First-principles data

perovskite MgKF₃ (Pm3̄m) / LDA+U / calculated direct band gap: 7.260 eV